[HSE] (1 0 0)-oriented MgHg2Zn2Te5 surface [Imm2], t_film = 8.9 Å: valence band maximum below the vacuum level = 5.54 eV
[r²SCAN+SOC] ZrCl [P-3m1]: electronic DOS in a window of about ±0.2 eV centered on the Fermi energy = 0.541 states/eV per atom, mean Fermi velocity ⟨vF⟩ = 2.468 10⁵ m/s
[r²SCAN] Mn2Pt2Ni7 [C2/m]: average distance between Mn and its 12 nearest neighbours = 2.574 Å
[PET-OMat-S (machine-learned potential)] Y5RhPd4 [P4/mmm] (remark: without LO-TO splitting): highest optical phonon frequency at Γ = 190 cm^-1
[r²SCAN] Mg6NiO8 [Fm-3m], neutral Mg self-interstitial, 30 atoms per supercell, pure elements as reference (remark: doubtful): formation energy E_f = -4.58 eV
[HSE] CsVCl6 [F-43m], Sn substituting for V, 1 in 4: theoretical largest gap near EF = 1.839 eV, largest on-site spin moment = 0.105 μ_B
[GGA-PBEsol] In4BiTe3 [I4/mmm], neutral Te antisite on the Bi site, 32-atom host supercell: electronic DOS in a window of about ±0.4 eV centered on the Fermi energy = 0.376 states/eV per atom
[GGA-PBEsol] Cr3Ru [P4/mmm]: electronic DOS in a window of about ±0.4 eV centered on the Fermi energy = 1.099 states/eV per atom, spin polarization ratio near the Fermi energy = 12.72 %, largest on-site spin moment = 0.618 μ_B
[GAM] Y2Cu7Al [P-4m2]: electronic DOS in a window of about ±0.4 eV centered on the Fermi energy = 0.553 states/eV per atom
[rSCAN] Ir2BiSbSe2 [P2_1] (remark: doubtful: it includes the strain energy of another functional's geometry): alloy formation enthalpy from the P213 parent compounds IrBiSe and IrSbSe = 5.242 meV atom⁻¹
[HSE] Na2LiNb3Rh3In3 [Imm2]: G_VRH = 62.01 GPa, VRH Young's modulus = 162.1 GPa, alloy formation enthalpy from the F-43m parent compounds LiNbRhIn and NaNbRhIn = 4.761 meV atom⁻¹, VRH Poisson's ratio = 0.307, longitudinal sound velocity vl (polycrystalline) = 5.180 km s⁻¹, isotropic aggregate VS = 2.733 km s⁻¹
[SevenNet-0 (machine-learned potential)] MgY2Ni9 [R3m]: volume per atom = 13.9 A^3/atom
[DFT-LDA] B4TeSe3S4 [P1] (remark: doubtful): electron band mass = 1.21 m_0
[TM] Ra2AuO3, (001) surface slab, approximately 13 Å thick, indexed in the ordered unit cell, with Ca on the outermost Ra sites: work function Φ = 2.81 eV
[N12-SX] (1 0 0)-oriented In3Al2PAs4 surface [Imm2], t_film = 4.1 Å: electron affinity (EA) = 3.19 eV
[r²SCAN+rVV10] Sn2Si5C2Ge5 [P1]: electronic DOS in a window of about ±0.4 eV centered on the Fermi energy = 0.103 states/eV per atom
[GGA-PBEsol] (1 0 0)-oriented BeCd2SeTe2 surface [I-4m2], t_film = 10.6 Å: valence band maximum below the vacuum level = 5.14 eV
[r²SCAN+SOC] Ca3Rh8In [R3m], Pt-on-Rh substitution (site 2 of 4), site fraction 1/32: electronic DOS in a window of about ±0.4 eV centered on the Fermi energy = 0.920 states/eV per atom
[r²SCAN+rVV10] (11-20)-oriented Ni2AgIn2 surface [P-3m1], t_film = 8.6 Å (remark: doubtful): electronic DOS in a window of about ±0.2 eV centered on the Fermi energy = 0.593 states/eV per atom
[r²SCAN+rVV10] Sr2MgS3 [P-3m1], neutral vacant S site (next to 3 Mg and 3 Sr), 24-atom host supercell: theoretical largest gap near EF = 1.893 eV, theoretical highest occupied to lowest unoccupied eigenvalue gap = 0.456 eV
[r²SCAN] ScHf2Fe9 [R-3m]: electronic DOS in a window of about ±0.4 eV centered on the Fermi energy = 0.532 states/eV per atom, spin polarization ratio near the Fermi energy = -27.66 %, largest on-site spin moment = 2.670 μ_B
[r²SCAN] Cu4Pd2Co8NiPt [I4/mmm]: electronic DOS in a window of about ±0.4 eV centered on the Fermi energy = 0.829 states/eV per atom, spin polarization ratio near the Fermi energy = -68.88 %, largest on-site spin moment = 2.044 μ_B, alloy formation enthalpy from the P4/mmm parent compounds Cu2PdCo4Ni and Cu2PdCo4Pt = 2.567 meV atom⁻¹
[GFN1-xTB (tight binding)] TaNb2WS8 [Imm2]: electronic DOS in a window of about ±0.4 eV centered on the Fermi energy = 0.700 states/eV per atom
[r²SCAN] Ba3Ag4Sn2 [C2/m]: formation energy = -0.43 eV atom⁻¹